Task: estimate the r2SCAN meta-GGA result for La2Ir3PdGe4 [P-4m2, no. 115].
Answer: absorptive part of the interband relative permittivity at 3 eV 11 and absorptive part of the interband relative permittivity at 5 eV 9.2

Task: estimate the r2SCAN meta-GGA result for Y5GaS4 [I4/m].
Answer: absorptive part of the interband relative permittivity at 3 eV 6.2 and absorptive part of the interband relative permittivity at 5 eV 5.1

Q: What does r2SCAN meta-GGA give for Hf2Fe3Ru [P63/mmc]?
A: The absorptive part of the interband relative permittivity at 3 eV is 18 and the absorptive part of the interband relative permittivity at 5 eV is 8.4.

Q: What does r2SCAN+rVV10 give for CuIn2Te4 [C2/m, no. 12]?
A: The absorptive part of the interband relative permittivity at 3 eV is 15 and the absorptive part of the interband relative permittivity at 5 eV is 11.